Calculated properties

We ran HSE06 on Zr2CoAs2 in P63/mmc and found that its B_0 is 147 GPa.